First-principles data

Calculations on TcN2Cl4 (space group I4/m) with r²SCAN+rVV10 yield a formation energy of -0.60 eV per atom.

Calculations on La2CuAlO5 (space group P-6m2) with DFT-PBE yield a formation energy of -2.72 eV per atom.

With DFT-r2SCAN, we obtain for Cr2Th3P2O4 (space group I4/mmm) a formation energy of -2.74 eV per atom.

With r²SCAN+rVV10, we obtain for RbTl4Cl5 (space group R-3m) a formation energy of -1.43 eV per atom.

Calculations on SbOCl3 (space group I-43m) with r²SCAN+D4 yield a formation energy of -1.02 eV per atom.

Calculations on FeSbO3 (space group P2/c) with DFT-r2SCAN yield a formation energy of -1.49 eV per atom.

With r²SCAN+U, we obtain for Li3Co2Fe2O8 (space group C2/m) a formation energy of -1.64 eV per atom.

With DFT-r2SCAN, we obtain for Pd2ZrGa (space group Fm-3m) a formation energy of -0.75 eV per atom.

With DFT-PBE, we obtain for NaCdSb (space group Pnma) a formation energy of -0.34 eV per atom.

With r²SCAN+U, we obtain for K2NiFeO4 (space group I-4) a formation energy of -1.50 eV per atom.

Calculations on Zr5Pb3B (space group P6_3/mcm) with DFT-PBEsol yield a formation energy of -0.50 eV per atom.

With DFT-r2SCAN, we obtain for SmAu2Ge2 (space group I4/mmm) a formation energy of -0.56 eV per atom.